Computed values

* Pt(111) slab, initially bare, with Br surface coverage of 1.2 atoms per square nanometre, reaction HBr(g) → Br(surface) + 1/2 H2(g), simulation cell with a 0.80 nm² cross-section parallel to the surface: r²SCAN+rVV10 (remark: this method missed its lab check; r2SCAN+rVV10's magnetism here may be an artefact) average reaction energy from zero to this coverage -1.25 eV
* SiO$_2$(0001) (α-quartz, initially bare, Si-O-Si terminated) after O → 2 Cl substitution at 7.0 sites/nm², reaction O(surface) + Cl2(g) → 2 Cl(surface) + 1/2 O2(g), simulation cell with a 1.44 nm² cross-section parallel to the surface: rev-vdW-DF2//r²SCAN+rVV10 (remark: not checked against measurements; a rebuilt layer, which a real surface needn't reach) average reaction energy from zero to this coverage 0.78 eV